Calculated properties

Crystal  System  Method  Remark  Result
wz-Zn₀.₆₇Mg₀.₃₃O with a cation-site Sr concentration of 4.17%  stress-free, one quasi-random Zn30Mg16Sr2O48 cell, single domain  r²SCAN  not checked against measurements  elastic constant C11 195 GPa; elastic constant C12 115 GPa; elastic constant C13 102 GPa; elastic constant C33 180 GPa; elastic constant C44 41 GPa
polar orthorhombic (Pca21) ZrO₂ with Ce on 6.25% of the cation sites  (001) film at -1% biaxial strain, one quasi-random Zr30Ce2O64 cell, single domain, axis 1 the long one and 3 along the polarization as counted from fluorite  LDA  not checked against measurements  elastic constant C11 418 GPa; elastic constant C22 394 GPa; elastic constant C33 389 GPa; elastic constant C23 145 GPa; elastic constant C13 144 GPa; elastic constant C12 188 GPa
Ca-Zr co-doped wurtzite AlN with 16.7% Ca and 16.7% Zr on the cation sites  (0001) film at -2% biaxial strain, one quasi-random Al32Ca8Zr8N48 cell, single domain  r²SCAN+rVV10  not checked against measurements  elastic constant C11 277 GPa; elastic constant C12 139 GPa; elastic constant C13 124 GPa; elastic constant C33 260 GPa; elastic constant C44 66 GPa
Li-Ta co-doped wurtzite AlN with 4.17% Li and 4.17% Ta on the cation sites  stress-free, one quasi-random Al44Li2Ta2N48 cell, single domain  r²SCAN+rVV10  not checked against measurements  elastic constant C11 373 GPa; elastic constant C12 137 GPa; elastic constant C13 110 GPa; elastic constant C33 328 GPa; elastic constant C44 113 GPa